Formula, Symmetry, Case, Method, Density of states within about 0.2 eV of the Fermi level [states/eV per atom]
ScZrRh2, Fm-3m, "(110) surface, 9.1 Å film", HSE06 hybrid DFT, 0.387
ZnYMgCa(110) surface, F-43m, 10.4 Å slab, AM05, 0.866